| Formula | Symmetry | System | Method | Result |
|---|---|---|---|---|
| Li₄N₂Zn | R3̄m | - | MS1 | calculated widest gap near the Fermi level 1.423 eV; calculated gap between filled and empty levels 1.423 eV |
| Ge₂NbRu₃ (110) surface | P4/mmm | 4.2 Å film | r²SCAN | mean distance to the nearest neighbour 2.611 Å; distance between the film's outermost nuclei 2.310 Å; shortest distance between two atoms 2.598 Å |